Simulation summary

We ran DFT-r2SCAN on Ag3SbO4 [P-43n] (-2% uniaxial strain parallel to [110]) and found that its density is 6.875 g/cm³, its mean distance to the nearest neighbour is 2.064 Å, its shortest distance from Sb to its first shell of neighbours is 1.895 Å, its longest distance from Sb to its first shell of neighbours is 1.900 Å and its mean transverse strain is 0.907 %. When Sr2Au2ZnSi5 [Amm2] is calculated with DFT-PBEsol, the density is 6.685 g/cm³, the mean distance to the nearest neighbour is 2.658 Å, the lattice constant a is 6.213 Å, the lattice constant b is 6.137 Å, the lattice constant c is 10.10 Å and the mean distance from Zn to its 4 nearest neighbours is 2.555 Å. Experiment gives FeSbS (gudmundite, P21/c) a density of 6.978 g/cm³ (298 K, X-ray diffraction). We ran DFT-PBEsol on FeSbS [Pmn21] and found that its density is 7.138 g/cm³, its mean distance to the nearest neighbour is 2.310 Å, its lattice constant a is 3.304 Å, its lattice constant b is 5.040 Å, its lattice constant c is 5.859 Å and its mean distance from the Fe site to its 6 nearest neighbours is 2.378 Å. We ran DFT-r2SCAN on KIrTe2 [P-3m1] and found that its density is 7.149 g/cm³, its mean distance to the nearest neighbour is 2.901 Å, its lattice constant a is 4.110 Å, its lattice constant c is 7.724 Å and its mean distance from the K site to its 8 nearest neighbours is 3.590 Å. When Mg5S3SeTe [R3m] is calculated with DFT-r2SCAN, the density is 2.775 g/cm³, the mean distance to the nearest neighbour is 2.501 Å, the lattice constant a is 4.149 Å, the lattice constant c is 51.09 Å and the mean distance from the Mg site to its 4 nearest neighbours is 2.550 Å. We ran DFT-r2SCAN on PbZn4Se5 [Imm2] and found that its density is 5.658 g/cm³, its mean distance to the nearest neighbour is 2.499 Å, its lattice constant a is 4.062 Å, its lattice constant b is 21.58 Å, its lattice constant c is 5.782 Å and its mean distance from the Zn site to its 4 nearest neighbours is 2.470 Å. We ran DFT-r2SCAN on C2GeSi7 [Imm2] and found that its density is 3.028 g/cm³, its mean distance to the nearest neighbour is 2.136 Å, its lattice constant a is 3.530 Å, its lattice constant b is 3.566 Å, its lattice constant c is 25.55 Å and its mean distance from the C site to its 4 nearest neighbours is 2.049 Å. When Ca2Ag3Sn [R-3m] is calculated with DFT-r2SCAN, the density is 6.321 g/cm³, the mean distance to the nearest neighbour is 3.060 Å, the lattice constant a is 5.784 Å, the lattice constant c is 14.21 Å and the mean distance from the Ag site to its 12 nearest neighbours is 3.145 Å. When Zn2SnSiSb4 [I-4] is calculated with DFT-HSE06, the density is 5.359 g/cm³, the mean distance to the nearest neighbour is 2.640 Å, the lattice constant a is 6.201 Å, the lattice constant c is 12.32 Å and the mean distance from Sb to its 4 nearest neighbours is 2.682 Å. When RhCu2Ag2 [C2/m] is calculated with DFT-r2SCAN, the density is 10.35 g/cm³, the mean distance to the nearest neighbour is 2.649 Å, the lattice constant a is 8.360 Å, the lattice constant b is 3.874 Å, the lattice constant c is 5.961 Å and the β of the conventional cell is 132.2 °. When RbBeP [P63/mmc] is calculated with DFT-r2SCAN, the density is 3.094 g/cm³, the mean distance to the nearest neighbour is 2.615 Å, the lattice constant a is 3.760 Å, the lattice constant c is 11.00 Å and the mean distance from the Rb site to its 18 nearest neighbours is 3.589 Å. We ran DFT-HSE06 on Rb3Bi3Te2SSe3 [Cm] and found that its density is 5.736 g/cm³, its mean distance to the nearest neighbour is 3.035 Å, its lattice constant a is 7.576 Å, its lattice constant b is 13.17 Å, its lattice constant c is 8.568 Å and its β of the conventional cell is 107.6 °. When Li4BaSb2 [R-3m] is calculated with DFT-r2SCAN, the density is 3.904 g/cm³, the mean distance to the nearest neighbour is 2.910 Å, the lattice constant a is 4.774 Å, the lattice constant c is 26.42 Å and the mean distance from the Sb site to its 7 nearest neighbours is 2.892 Å. When SnSi2 [C2/m] is calculated with DFT-r2SCAN, the density is 3.963 g/cm³, the mean distance to the nearest neighbour is 2.427 Å, the lattice constant a is 13.53 Å, the lattice constant b is 4.100 Å, the lattice constant c is 5.834 Å and the β of the conventional cell is 115.1 °. When Pd2In3 [P-3m1] (+1% uniaxial strain parallel to [11-20]) is calculated with DFT-r2SCAN, the density is 9.236 g/cm³, the mean distance to the nearest neighbour is 2.750 Å, the shortest distance from In to its first shell of neighbours is 2.750 Å, the longest distance from In to its first shell of neighbours is 3.304 Å and the mean transverse strain is -0.327 %. When Hf4ZnP [I422] is calculated with DFT-r2SCAN, the density is 12.15 g/cm³, the mean distance to the nearest neighbour is 2.731 Å, the lattice constant a is 6.493 Å, the lattice constant c is 5.256 Å and the mean distance from the Zn site to its 10 nearest neighbours is 2.751 Å.